Simulation summary

Al₂As₄Ga₃P (R3m); HSE; volume: 22.4 Å³/atom
Cd₂MgS₃ (I4̄m2), uniaxially strained by +0.5% along [001]; DD-r2SCANH; calculated band gap: 3.29 eV
YCdGa (P63mc), at 4 GPa; PET-OMat-S (machine-learned potential); lowest optical phonon at the zone centre (negative if imaginary): 101.1 cm⁻¹
α′-CoFe, under biaxial strain of +2.4% in the (110) plane; GW (G₀W₀@PBEsol); calculated band gap: 0.00 eV; vs expt.: unstrained CoFe (phase not stated): band gap = 0 eV (metallic, no gap)
Ba₃OSi (Imma); r²SCAN; longest distance from O to its first shell of neighbours: 2.760 Å
AlVO₄ (aluminum vanadate) (F4̄3m); HSE; volume: 20.7 Å³/atom
FePd3 (I4/mmm); r²SCAN; density of states within about 0.2 eV of the Fermi level: 0.517 states/eV per atom; mean Fermi velocity: 3.891 10⁵ m/s; spin polarisation near the Fermi level: -41.69 %; largest spin moment on one atom: 3.538 μB; vs expt.: FePd3 (Pm-3m): ordered moment = 2.86 μB (for Fe, ordered alloy, neutron diffraction)
GePd₃Sr₂ (R3̄m); MACE-MPA-0 (machine-learned potential) (remark: without LO-TO splitting); top optical phonon: 175 cm-1
MoNb₂O₈ (Cmm2); PET-OMat-S (machine-learned potential) (remark: without LO-TO splitting); top optical phonon: 890 cm-1
RbNa2SbO4 (I-42m), +3% biaxial strain in the (001) plane; HSE06+BSE; energy of the lowest bright exciton: 3.203 eV; refractive index at 589 nm with excitons: 1.833
AgLaZn₂ (R3m); r²SCAN (remark: doubtful: two programs disagree under PBEsol); lattice constant c: 15.40 Å
Co₃NPt (Pm3̄m); HSE; density of states within about 0.2 eV of the Fermi level: 0.199 states/eV per atom; spin polarisation near the Fermi level: -55.51 %; largest spin moment on one atom: 2.034 μB